First-principles data

amorphous SiO2 with 4.1 F per nm², with adsorbed H2O, associative (non-dissociative) adsorption at 0.69 nm⁻² by r2SCAN+rVV10 (remark: one small patch, and a learned potential made the glass; the surface is metastable, as it has a lower form) -> sum of the net atomic Bader charges over the adsorbate 0.00 e, vacuum energy level shift on adsorption -0.15 eV
H-containing amorphous SiOCN (11 at.% H, simulated as Si40O40N18C10H14), one N2 molecule, at one cell's bottleneck, in a ring of 8 Si, 1 C, 2 N and 5 O atoms, centred 2.14 Å from the nearest atom of the undisturbed glass, closest contact N to H 2.38 Å by rev-vdW-DF2 on r2SCAN+rVV10 geometries (remark: not checked against measurements; the glass is a bond-switching model; for the intact gas, which may also react with the glass) -> activation energy for permeation, from the gas phase to the top of the easiest path through the glass 0.38 eV, activation energy for diffusion, from the most stable site to the top of the easiest path through the glass 0.64 eV
freestanding HfO2 membrane with (011) faces and 8 cation layers, derived from the polar oIII polymorph (Pca2_1), polarization along the c axis, (1×2) surface cell, 1 O²⁻ added to the positive side and 1 removed from the negative side per 74 Å² by one-shot HSE06 on r2SCAN+rVV10 orbitals and geometries (remark: not checked against measurements; the k-mesh can miss a band edge) -> ionization energy at the positive polar face 6.34 eV, ionization energy (IE) at the face with negative polarization charge 6.56 eV, electron affinity (positive polarization face) 1.86 eV, electron affinity χ of the negatively poled surface 2.09 eV, theoretical energy band gap (counting any surface states) 4.47 eV
gas-phase dissociation GaMe2(OCH2CF3) → GaMe(OCH2CF3) + CH3 by ωB97M-V//ωB97X-D3(BJ) (remark: not checked against measurements) -> bond cleavage energy at 0 K 3.24 eV
C dangling bond (backed by three Si, a C adatom over a second-layer C) near the interface of nitrided SiO2 on the polar faces of 4H-SiC, 0.5 Å into the amorphous SiO2 from interface 1, the Si face, (0001), of 4H-SiC against nitrided SiO2, total charge +1, reaction: C-H + H on an anion → bare C + H2 by HSE06 (remark: one path at one site in one model; the bonds that change differ from those named; an end point may not be fully relaxed; this method missed its lab check) -> energy of the final state relative to the neutral dangling bond alone, H2 in the gas and a hole at the valence edge of 4H-SiC -2.54 eV
an isolated pair of neutral Sr and Tc atoms, lowest electronic state found, positive if the Tc end is positive by scalar-relativistic r2SCAN -> μ(R = 2.2 Å) -4.32 D, μ(R = 2.4 Å) -3.72 D
surface step C2H2* + O* → CHC* + OH* on the (211) face of rhodium by rev-vdW-DF2 -> C-H separation at the saddle point for the dissociating bond 1.44 Å, transition-state H–O distance for the bond being formed 1.17 Å, imaginary frequency of the transition state (magnitude, rigid slab) 1204 1/cm, Bader charge on the adsorbate in the transition state (net) -0.94 e, ZPE(TS) − ZPE(reactant state) -0.15 eV
cubic Mo3Al in Pm-3n, copper-on-aluminum substitution (Cu_Al) by r²SCAN (remark: not checked against measurements) -> ΔEf relative to the most stable Cu site (Mo-rich limit set by E_f = 0 for a native defect) 0.00 eV, ΔEf relative to the most stable Cu site (Al-rich limit set by E_f = 0 for a native defect) 0.43 eV, defect formation energy relative to the lowest-energy Cu site, with chemical potentials halfway between their extremes 0.00 eV
bare RuAl(110), surface Ru atom (bonded to H, 6 Al and 4 Ru; level with the adsorbate-free surface's top heavy atom) beside reacted SiHCl3 (split into Cl2Si (on Ru), H (on Ru) and Cl (on Al and Ru)), coverage 1.00 per nm² by r2SCAN on r2SCAN+rVV10 geometries (remark: other products may be lower) -> net Bader charge of the ruthenium atom in the ground state -1.62 e, atoms-in-molecules (AIM) charge on Ru with the core vacancy present and its charge counted -1.49 e
monoclinic ZrO2, space group P21/c, with La on 3.12% and Ta on 3.12% of cation sites, no applied stress, one SQS realization with cell contents Zr30LaTaO64 by HSE06 on r2SCAN+rVV10 geometries (remark: not checked against measurements) -> total energy relative to the ferroelectric orthorhombic phase (Pca21) -51.3 meV per formula unit
zero-bias MIM junction of FE Hf0.5Zr0.5O2(001) (Pca2_1) with Rh(110) on both sides, thickness = 8 cation planes, ordered alloy configuration, misfit strain applied to the fcc Rh electrodes, abrupt interfaces and a single domain assumed, polarization w.r.t. nonpolar cubic fluorite by r2SCAN+rVV10 (remark: the same calculation in HSE06 missed its lab check) -> n-type Schottky barrier with polarisation pointing away from the interface 2.39 eV, electron Schottky barrier height with polarization pointing toward the interface 2.49 eV, depth of the valence-band maximum below the electrode Fermi level (P away from the interface) 2.22 eV, φBp at the interface where P points from the film into the electrode 2.11 eV
gas-phase reaction Si(CH3)2(N(CH3)2)2 + Si(NH2)4 → Si(CH3)2(N(CH3)2)(NHSi(NH2)3) + HN(CH3)2, second reactant: a molecular model of an amino group; surface modeled: silicon nitride by ωB97X-D3(BJ) -> reacting Si-N bond length in reactant 1 1.73 Å, Si–N Mayer bond order in the first reactant (reacting bond) 1.09, Hirshfeld atomic charge on silicon in reactant 1 0.43 e, r(H-N) for the reacting bond of reactant 2 1.01 Å, Mayer bond order (MBO) of the reactive H–N bond in the second reactant 0.95
gas-phase oxidative addition CoCp(CO) + NH3 → CoH(NH2)Cp(CO) by PBE0-D3(BJ)//ωB97X-D3(BJ) (remark: the same calculation in ωB97M-V missed its lab check on transition metals' reaction enthalpies) -> ΔH_rxn at 298 K 76.3 kJ mol⁻¹
F interstitial in an amorphous In-Ga mixed oxide (In:Ga = 1:5 by moles of metal), total charge -1, fluoride configuration, F bonded 1.98 Å from one Ga and 2.01 Å from another by r²SCAN (remark: a learned potential made the glass) -> highest local vibrational mode frequency of the defect (harmonic, frozen host) 381 1/cm, Bader charge on that F atom -0.80 e
a-Ta2O5 (4.7 OH/nm²), reaction Ru(acac)2(CO)2 → Ru(acac)(CO)2* + acac* (Ru(acac)2(CO)2 = bis(acetylacetonato)dicarbonylruthenium), A = 1.27 nm², P = 10 Pa by transition-state theory on ωB97M-V//r2SCAN+rVV10 (remark: r2SCAN+rVV10 missed its lab check on sticking probabilities; crowded by its periodic images; from a constrained structure, not a true saddle; one patch of a glass that a learned potential made; the slab has a lower form; with estimated vibrations) -> lg(k/s⁻¹) for the reaction starting from the adsorbed state, 250 °C -7.7
Si(110) with one H on every top Si atom after H→Br exchange of 9.6 per nm², lateral cell area of 1.25 nm² by HSE06//r2SCAN+rVV10 (remark: a rebuilt layer, which a real surface needn't reach; r2SCAN+rVV10 missed its lab check on level shifts) -> shift of the vacuum level from the unmodified surface, relative to the potential deep in the slab 1.08 eV